r2SCAN+rVV10 gives KLaSbH (001) (#129) a γ$_{surf}$ of 0.22 J/m^2.
DFT (PBE) gives the (001) surface of CrBe (P4/mmm) (no spin) a γ$_{surf}$ of 2.60 J/m^2.